Task: estimate the DFT-HSE06 result for In<sub>3</sub>Li<sub>4</sub>ScTe<sub>8</sub> (C2/m).
Answer: average distance d<sub>avg</sub> from Sc to the 6 nearest atoms 2.939 Å and average distance d<sub>avg</sub> from In to the 6 nearest atoms 2.981 Å

Q: What does HSEsol give for a (100)-oriented EuKNaNbO<sub>5</sub> surface (P4/nmm) (8.5 Å slab)?
A: The largest single-site spin moment (m<sub>max</sub>) is 6.001 Bohr magnetons.

Q: What does DFT-r2SCAN give for a (11-20)-oriented CaNi<sub>2</sub>Sb<sub>2</sub>Zr surface (R3m) (6.5 Å slab)?
A: The surface energy is 1.34 J/m2.

Q: What does r2SCAN+D3(BJ)-ATM give for P substituting for Se (P<sub>Se</sub>) (site 5 of 6) in Cd<sub>2</sub>Se<sub>3</sub>TeZn<sub>2</sub> (Pm) (1 of 12 replaced) (remark: doubtful: the moment doesn't fit the electron count, so bands are partly filled on this k-mesh)?
A: The net magnetic moment of the simulation cell (spin only) is 0.556 Bohr magnetons and the largest single-site spin moment (m<sub>max</sub>) is 0.155 Bohr magnetons.

Task: estimate the TM result for a neutral Te vacancy (site 2 of 2) in Y8CuTe4Se3 (R-3m) (32-atom cell, from the pure elements) (remark: doubtful: it includes the strain energy of another functional's geometry).
Answer: defect formation energy 3.74 eV

Task: estimate the DFT-HSE06 result for a neutral In vacancy (V<sub>In</sub>) (9-fold site) in InSr<sub>2</sub> (P31m) (27-atom supercell).
Answer: density of states N(E) averaged over approximately E<sub>F</sub> ± 0.4 eV 0.532 states/eV per atom

Q: What does r2SCAN+SOC give for a (101)-oriented alpha″-Fe<sub>8</sub>N surface (4.1 Å slab) (remark: doubtful: it includes the strain energy of another functional's geometry)?
A: The surface energy is 2.56 J/m2.

Task: estimate the PET-OMAD-S (machine-learned potential) result for CsSrCl3 (P4/mbm).
Answer: formation energy per atom -2.35 eV per atom

Q: What does DD-r2SCANH give for Br<sub>3</sub>Cl<sub>3</sub>Cs<sub>2</sub>KMo (Fmm2)?
A: The net magnetic moment μ is 0.30 μB/atom.

Task: estimate the DFT-HSE06 result for a (001)-oriented CuPd<sub>3</sub>Zn surface (Cmcm) (4.0 Å slab).
Answer: density of states N(E) averaged over approximately E<sub>F</sub> ± 0.2 eV 0.316 states/eV per atom

Q: What does HISS give for a slab model of the (110) surface of AlIrRuTi (thickness ≈ 11 Å, Tl substituted for the outermost Al)?
A: The computed electronic band gap is 0.00 eV.

Task: estimate the DFT-r2SCAN result for the (110) surface of K2MnH6 (Fm-3m) (8.6 Å film).
Answer: largest single-site spin moment (m<sub>max</sub>) 2.568 Bohr magnetons

Q: What does DFT-HSE06 give for Se substituting for S (Se<sub>S</sub>) (site 1 of 2) in B<sub>2</sub>Ba<sub>2</sub>CaS<sub>6</sub> (C2/m) (1 of 18 replaced)?
A: The computed maximum gap around the Fermi energy is 3.128 eV and the computed E<sub>gap</sub> (HOMO-LUMO) is 3.128 eV.

Task: estimate the r2SCAN+rVV10 result for the (100) surface of LaNiAgSi2 (P4/nmm) (4.2 Å film) (remark: doubtful).
Answer: density of states N(E) averaged over approximately E<sub>F</sub> ± 0.2 eV 0.483 states/eV per atom

Task: estimate the DFT-r2SCAN result for Ta substituting for W (Ta<sub>W</sub>) in alpha-P<sub>2</sub>W (1 of 12 replaced).
Answer: ΔE<sub>sub</sub> -0.86 eV

Task: estimate the DFT-HSE06 result for a (001)-oriented BaSe<sub>3</sub>Si surface (C2/m) (5.3 Å slab).
Answer: surface energy 0.11 J/m2

Task: estimate the rVV10 result for Cr substituting for vanadium (Cr<sub>V</sub>) (6-fold site) in Mo<sub>2</sub>STe<sub>7</sub>V<sub>2</sub> (P3m1) (1 of 6 replaced).
Answer: ΔE<sub>sub</sub> 0.61 eV

Task: estimate the DFT-PBEsol result for O substituting for N (O<sub>N</sub>) (site 2 of 2) in Al<sub>2</sub>C<sub>3</sub>N<sub>3</sub>Ti<sub>8</sub> (P-3m1) (x_O = 11.1%).
Answer: density of states N(E) averaged over approximately E<sub>F</sub> ± 0.4 eV 0.334 states/eV per atom

Q: What does DFT-r2SCAN give for Zn substituting for Ga (next to 1 P and 3 Sb) in InGa3P3Sb (P3m1) (1 in 12)?
A: The lattice parameter along the a axis is 4.018 Å, the cell length c is 13.46 Å, the average of the 4 shortest interatomic distances from the doping site is 2.491 Å and the ΔV/V (per-atom volumes) is -0.747 %.

Q: What does MACE-MPA-0 (machine-learned potential) give for I substituting for Se (I<sub>Se</sub>) in a sheet of PtSSe (1 of 12 replaced)?
A: The ΔE<sub>sub</sub> is 0.34 eV.

Q: What does r2SCAN+D3(BJ) give for a neutral Cu self-interstitial (Cu<sub>i</sub>) in CuInTe<sub>2</sub> (R3m) (28 atoms per supercell, pure elements as reference) (remark: doubtful: it includes the strain energy of another functional's geometry)?
A: The defect formation energy is 0.98 eV.

Q: What does BEEF-vdW give for In substituting for Pt (In<sub>Pt</sub>) in H<sub>6</sub>Li<sub>2</sub>Pt (Fm-3m) (1 of 8 replaced)?
A: The net magnetic moment of the simulation cell (spin only) is 0.999 Bohr magnetons and the largest single-site spin moment (m<sub>max</sub>) is 0.067 Bohr magnetons.

Q: What does MACE-MPA-0 (machine-learned potential) give for the neutral Cu interstitial (Cu<sub>i</sub>) in Ga<sub>2</sub>In<sub>3</sub>P<sub>5</sub> (Imm2) (30 atoms per supercell, pure elements as reference)?
A: The defect formation energy is 1.33 eV.

Q: What does DFT-HSE06 give for a neutral As vacancy (V<sub>As</sub>) (site 2 of 4) in As<sub>4</sub>GaIn<sub>5</sub>Sb<sub>2</sub> (Pmm2) (24 atoms per supercell, pure elements as reference) (remark: doubtful: it includes the strain energy of another functional's geometry)?
A: The defect formation energy is 2.87 eV.